{"formula": "NiTa₂Cl₁₂", "sg": "P-1, triclinic", "xc": "r2SCAN+rVV10", "volume per atom [A^3/atom]": 23}
{"formula": "ordered Si₀.₃₇₅Ge₀.₆₂₅", "sg": "R3m, rhombohedral", "xc": "MACE-MPA-0 (machine-learned potential)", "formation energy per atom [eV per atom]": 0.0}